DFT results

| Compound | Symmetry | Case | Functional | Strain normal to the (001) plane [%] |
|---|---|---|---|---|
| monoclinic MgCd2Zn4O7 | Cm, monoclinic | (001)-plane biaxial strain: -1% | DFT-HSE06 | 1.137 |
| tetragonal Mg2Sc2Ni | I4/mmm, tetragonal | (001)-plane biaxial strain: +2% | DFT-r2SCAN | -2.011 |
| tetragonal BaS3 | P-421m, tetragonal | (001)-plane biaxial strain: +0.5% | DFT-HSE06 | -0.293 |
| tetragonal Pb4SSe2Te | P4/mmm, tetragonal | (001)-plane biaxial strain: +0.5% | DFT-r2SCAN | -0.083 |
| tetragonal SiS2 | - | (001)-plane biaxial strain: +0.8% | DFT-r2SCAN | -0.856 |
| tetragonal AgAlSe2 | P-4m2, tetragonal | (001)-plane biaxial strain: +2.4% | DFT-r2SCAN | -2.916 |
| tetragonal Cs2SeCl4Br2 | I4/mmm, tetragonal | (001)-plane biaxial strain: +3% | DFT-r2SCAN | -3.195 |
| tetragonal LaLuV2O8 | I-4m2, tetragonal | (001)-plane biaxial strain: +0.5% | DFT-r2SCAN | -0.273 |
| tetragonal Mg2SeTe | I-42d, tetragonal | (001)-plane biaxial strain: +2.4% | DFT-r2SCAN | -3.396 |
| MgLa2SiO6 | I4/m | +1.2% biaxial strain in the (001) plane | DFT-r2SCAN | -0.811 |
| tetragonal SrRu2GeAs | I4mm, tetragonal | (001)-plane biaxial strain: +1% | DFT-r2SCAN | -0.991 |
| tetragonal TiMo7 | P4/mmm, tetragonal | (001)-plane biaxial strain: -1% | DFT-r2SCAN | 0.688 |